## HF2⁻-mediated Si–O bond scission in aqueous SiF3-OZr(OH)3 (a molecular model of zirconium silicate), 3 further explicit waters, etchant at 1 mol/L, an alternative to the lowest path found, associative path
LC-ωPBE-D3(BJ)/SMD//B3LYP-D4 results
remark: this method missed its lab check; the metal has fewer neighbors than in many solids, so may react far more easily than its film; the metal may hold too few waters; forms with a further bridge, which can be much lower, were left out
largest free energy barrier at 25 °C measured from the reactants or any preceding minimum: 59.8 kJ/mol

## the aqueous cleavage of the Sn-O bond of Sn(CH3)(OH)2-OSn(OH)2CH3 (a cluster model of a tin-oxo resist) by HO2⁻ (keeping its O-O bond), 3 further explicit waters, etchant at 1 mol/L, an alternative to the lowest path found, a path on which the metal first binds the new group
ωB97M-V/C-PCM//B3LYP-D4 results
remark: this method missed its lab check; the metal has fewer neighbors than in many solids, so may react far more easily than its film; the metal may hold too few waters; ωB97M-V's barriers on metals are below measured ones; forms with a further bridge, which can be much lower, were left out
largest free energy barrier at 25 °C measured from the reactants or any preceding minimum: 43.4 kJ/mol

## the aqueous cleavage of the Si-O bond of Si(NH2)(OH)2-OSiH3 (a cluster model of silicon oxynitride) by two HF, 3 further explicit waters, etchant at 1 mol/L, its parts already together, associative path
PBE0-D3(BJ)/SMD//B3LYP-D4 results
remark: this method missed its lab check; probably overstates the barrier, as another protonated group would leave first
largest free energy barrier at 25 °C measured from the reactants or any preceding minimum: 49.0 kJ/mol
common logarithm of the transition-state theory (TST) rate per bond per second with 1 molar pre-associated etchant at 25 °C: 4.2

## In–Sb bond oxidation in InCl2(H2O)-SbH2 (InSb cluster model) by aqueous Br2, 3 further explicit waters, etchant at 1 mol/L, an alternative to the lowest path found, one-step oxidation
ωB97M-V/C-PCM//B3LYP-D4 results
remark: this method missed its lab check; the metal has fewer neighbors than in many solids, so may react far more easily than its film; the metal may hold too few waters; ωB97M-V's barriers on metals are below measured ones
largest free energy barrier at 25 °C measured from the reactants or any preceding minimum: 32.6 kJ/mol

## aqueous Si-O scission with H3PO4 as the etching species (Si(OH)3-OSi(OH)3 cluster for SiO2), 1 further explicit water, etchant at 1 mol/L, associative path
ωB97M-V/SMD//B3LYP-D4 results
remark: this method missed its lab check
largest free energy barrier at 25 °C measured from the reactants or any preceding minimum: 76.6 kJ/mol
log10 of the pseudo-first-order Eyring rate constant per bond in s⁻¹ at 25 °C and 1 mol/L etchant: -0.6
decimal logarithm of the second-order Eyring rate coefficient per bond in dm³ mol⁻¹ s⁻¹ at 25 °C and infinite dilution: 0.2

## the aqueous cleavage of the Si-N bond of Si(NH2)2-NH in the ring Si(NH2)2NH(SiH2NH)3 (a cluster model of silicon nitride) by water (helped by H3PO4), 3 further explicit waters, etchant at 1 mol/L, an alternative to the lowest path found, associative path
LC-ωPBE-D3(BJ)/SMD//B3LYP-D4 results
remark: this method missed its lab check; ωB97M-V's Si-N barriers are far below those from measured etch rates
largest free energy barrier at 25 °C measured from the reactants or any preceding minimum: 63.0 kJ/mol

## aqueous cleavage of the Sn-O bond of Sn(OH)3-OGa(OH)2(H2O) (a cluster model of an oxide of In, Ga, Zn or Sn, such as IGZO or ITO) by acid hydrolysis with H3O⁺, 3 further explicit waters, etchant at 1 mol/L, hydrolysis
r2SCAN-D4/SMD//B3LYP-D4 results
remark: this method missed its lab check; the metal has fewer neighbors than in many solids, so may react far more easily than its film; the metal may hold too few waters; ωB97M-V's barriers on metals are below measured ones; forms with a further bridge, which can be much lower, were left out
largest free energy barrier at 25 °C measured from the reactants or any preceding minimum: 47.7 kJ/mol
log10 of the pseudo-first-order Eyring rate constant per bond in s⁻¹ at 25 °C and 1 mol/L etchant: 4.4

## hydrolysis of the Si-H bond of SiH(GeH3)(OH)-H (SiGe cluster model) in water, 3 further explicit waters, in pure water, associative path
r2SCAN-D4/SMD//B3LYP-D4 results
remark: this method missed its lab check
largest free energy barrier at 25 °C measured from the reactants or any preceding minimum: 79.9 kJ/mol
log₁₀(k_TST/s⁻¹) per bond (pure H₂O, 25 °C): -1.2